Computed values

We ran optPBE-vdW on Cd2Hg4S3Se3 (Cm, monoclinic) and found that its shear modulus (VRH average) is 12.53 GPa, its Young's modulus E in the Hill approximation is 34.46 GPa and its Hill-averaged Poisson ratio is 0.375.
We ran MACE-MPA-0 (machine-learned potential) on Bi substituting for P in Cr6AlP (Pm-3) (1 in 4) and found that its ΔE_sub is 3.8 eV.
When La4SbN2 (P21/m, monoclinic) is calculated with DFT (r2SCAN), the lattice parameter along the a axis is 4.079 Å, the b is 13.11 Å and the c is 6.718 Å.
When In3GaAl2As6 (Cm, monoclinic) is calculated with DFT-PBEsol, the volume per atom is 25 Å³/atom.
When the V_Se[0] defect (next to 2 Al, 1 Cu and 1 Sn) in CuAlSnSe4 (Imma, orthorhombic) (28-site supercell, all Δμ = 0 relative to the elemental phases) is calculated with MACE-MPA-0 (machine-learned potential), the energy of formation is 1.4 eV.
When the F_O defect in Na2CdTiO4 (I-4, tetragonal) (1/16 substitution) is calculated with DFT (r2SCAN), the lattice parameter along the a axis is 5.093 Å, the c is 9.402 Å, the mean nearest-neighbor distance dNN of the dopant site is 1.937 Å and the relative change in volume per atom is 1.778 %.
When ScZrGe(001) surface (P4/nmm, tetragonal) (t_film = 7.5 Å) is calculated with DFT (r2SCAN), the density of electronic states g(E) within roughly 0.2 eV on either side of the Fermi level is 0.505 states/eV per atom.
When Ir7NiSn2Ge2 (Cm, monoclinic) is calculated with N12, the density of electronic states g(E) within roughly 0.4 eV on either side of the Fermi level is 0.684 states/eV per atom.
When Nb3Ru4Cu(100) surface (I4/mmm, tetragonal) (t_film = 6.6 Å) is calculated with r2SCAN+rVV10+SOC, the density of electronic states g(E) within roughly 0.2 eV on either side of the Fermi level is 0.936 states/eV per atom.
We ran DFT-PBEsol on the Vac_V[0] defect in K2H2VOF5 (C2/c, monoclinic) (44-site supercell, all Δμ = 0 relative to the elemental phases) (remark: doubtful: two programs disagree under PBEsol) and found that its energy of formation is 3.5 eV.
We ran hybrid DFT (HSE06) on the (010) surface of SrV2O6 (C2/m) (3.6 Å film) and found that its E_vac − E_CBM is 4.0 eV.
When the Sn_Te[0] defect (next to 1 Sn and 2 Zr) in ZrSnTe4 (Imma, orthorhombic) (supercell size: 24 atoms) is calculated with DFT (r2SCAN), the density of electronic states g(E) within roughly 0.4 eV on either side of the Fermi level is 0.363 states/eV per atom.
We ran DFT (r2SCAN) on Mg2In3 (R-3m, rhombohedral) and found that its density of electronic states g(E) within roughly 0.2 eV on either side of the Fermi level is 0.369 states/eV per atom.
When Sb substituting for Nb (next to 3 C) in Nb4Al2CN (P-3m1) (25% Sb) is calculated with DFT-PBEsol, the density of electronic states g(E) within roughly 0.4 eV on either side of the Fermi level is 0.490 states/eV per atom.
When Re substituting for Fe in FeSi (Pm-3m) (1 in 16) is calculated with r2SCAN+rVV10, the ΔE_sub is 0.8 eV.
When the (110) surface of Sc4Ru3Si (P4/mmm) (6.9 Å film) is calculated with DFT-PBEsol, the density of electronic states g(E) within roughly 0.2 eV on either side of the Fermi level is 0.840 states/eV per atom.
When Y3Sn7(100) surface (Cmmm, orthorhombic) (t_film = 4.4 Å) is calculated with DFT (r2SCAN), the surface energy is 0.8 J/m².
When TaNbCSe2 (Cm, monoclinic) is calculated with r2SCAN+D3(BJ), the density of electronic states g(E) within roughly 0.4 eV on either side of the Fermi level is 0.229 states/eV per atom and the ΔH_mix relative to Nb2CSe2 (R-3m) and Ta2CSe2 (R-3m) is -3.607 meV per atom.
When the (11-20) surface of Cs5CuSb2 (R-3m) (15.9 Å film) is calculated with hybrid DFT (HSE06), the calculated energy gap is 0.7 eV.
When the V_Te[0] defect (next to 2 Cd and 2 Hg) in Cd2HgSeTe2 (Cm, monoclinic) (supercell size: 36 atoms) is calculated with hybrid DFT (HSE06), the calculated widest DOS gap near the Fermi level EF is 1.390 eV and the calculated energy gap between occupied and unoccupied states is 1.390 eV.
When ordered TiCoCuGa0.5Al0.25In0.25 (I-42m, tetragonal) is calculated with PET-OMat-S (machine-learned potential), the bulk modulus K is 148 GPa.
When the F_i[0] defect in Pt3TeS3Se2 (P3m1, trigonal) (supercell size: 36 atoms) is calculated with HSEsol, the density of electronic states g(E) within roughly 0.4 eV on either side of the Fermi level is 0.102 states/eV per atom.
We ran GW (G₀W₀@r2SCAN) on ordered LaBiO2I0.5Br1.5 (I4mm, tetragonal) and found that its calculated energy gap is 3.3 eV.
We ran DFT (r2SCAN) on an atomically thin sheet of HfTiSnS6 (Cm, monoclinic) (1-layer) (remark: doubtful: it includes the strain energy of another functional's geometry) and found that its formation enthalpy is -1.2 eV per atom.